Cu$_{3}$PbO$_{4}$ in Cm was studied in rev-vdW-DF2, where its density of states within about 0.2 eV of the Fermi level equals 0.338 states/eV per atom.
Within PET-OMAD-S+D3(BJ) (machine-learned potential), zinc gallium sulfide (ZnGa$_{2}$S$_{4}$) in R$\bar{3}$m is found to have a volume of 19.2 Å³ per atom.
simple cubic elemental tin was studied in DFT-PBE, where its density equals 6.752 g/cm³, its mean distance to the nearest neighbour equals 3.079 Å, its lattice constant a equals 3.079 Å and its mean distance from the Sn site to its 6 nearest neighbours equals 3.079 Å. Measurements on Sn (white tin, I41/amd) find a density of 7.28 g/cm³ (293 K).
Within DFT-PBEsol, ZrCoP in F$\bar{4}$3m is found to have a volume of 14.9 Å³ per atom.
Within PET-OMAD-S (machine-learned potential), TiSnS$_{4}$ in Imma (uniaxial strain ε = +1% along [100]) is found to have an energy relative to the unstrained cell of 0.531 meV/atom and a uniaxial stress, positive in tension of 0.806 GPa.
ordered ZnSe$_{0.75}$S$_{0.25}$ in Pm$\bar{3}$m was studied in DFT-PBE, where its calculated band gap equals 0.00 eV.
Ba2LaTaO6 in R-3 (+2% biaxial strain in the (0001) plane) was studied in DFT-PBEsol, where its lattice constant a equals 6.260 Å, its lattice constant c equals 14.44 Å, its density equals 7.022 g/cm³, its mean distance to the nearest neighbour equals 2.200 Å, its shortest distance from Ba to its first shell of neighbours equals 2.752 Å and its longest distance from Ba to its first shell of neighbours equals 3.178 Å.
Within PBE+D3, Sb2SSeTe in R3m is found to have a lowest optical phonon at the zone centre (negative if imaginary) of 51.56 cm⁻¹.